DFT results

the (001) cubic FeSeS surface (space group P2₁3, No. 198) (11.0 Å slab) was studied in HSE12, where its calculated min. direct gap equals 3.225 eV. Within DFT (r2SCAN), the (110) monoclinic MgPb₄Se₅ surface (space group C2/m, No. 12) (12.0 Å slab) is found to have a valence band maximum below the vacuum level of 4.87 eV. Within vdW-DF-cx, TiAuAl2 (space group P4/mmm) is found to have an electronic density of states near the Fermi level (within about 0.4 eV) of 0.491 states/eV per atom. the (100) tetragonal SrRuGe₃ surface (space group I4mm, No. 107) (13.3 Å slab) was studied in MACE-MPA-0 (machine-learned potential), where its E_surf equals 0.81 J/m^2. Within MACE-MPA-0 (machine-learned potential), neutral hafnium on the copper site in tetragonal Hf₄CuZn (space group P4/mcc, No. 124) (24-atom host supercell, chemical potentials taken from the elemental phases) is found to have a formation energy E_f of 1.04 eV. Within DFT (PBEsol), a thin (001)-oriented layer of Pt₆Ni₂Al (~8 Å thick, indexed on the ordered crystal's axes, outermost Pt replaced by Rh) is found to have a mean nearest-neighbor separation of 2.527 Å, a vertical distance between the top and bottom atoms of 6.305 Å and a nearest-neighbour distance from a substitution site to the rest of the slab of 2.483 Å. Re substituting for Ta in Sr2ScTaO6 (space group C2/m) (1 in 4) was studied in hybrid DFT (HSE06) (remark: doubtful: two programs disagree under PBEsol), where its maximum spin magnetic moment on a single atom equals 1.075 μB. Si substituting for Al (site 1 of 2) in Al2TiO5 (space group Cmc21) (1 in 12) was studied in MACE-MPA-0+D3(BJ) (machine-learned potential), where its ΔE_sub equals 0.97 eV. the (100) tetragonal Cs₂TlVSe₄ surface (space group I4̄2m, No. 121) (4.2 Å slab) was studied in HISS, where its electron affinity χ equals 2.91 eV. Within DFT (r2SCAN), CaAg2In (space group Fm-3m) is found to have a unit-cell parameter a of 7.003 Å, a calculated density of 7.167 g cm⁻³, a mean nearest-neighbor separation of 3.033 Å and a minimum atomic pair distance r_min of 3.033 Å. A (100) film of YRh2Ga2 (about 8 Å thick (on the ordered crystal's own axes)) was studied in WC, where its electronic density of states near the Fermi level (within about 0.2 eV) equals 0.493 states/eV per atom. The (010) surface of Ba2HgO2Br2 (space group C2/m) (6.4 Å film) was studied in r2SCAN+D4 (remark: doubtful: it includes the strain energy of another functional's geometry), where its E_surf equals 0.57 J/m^2.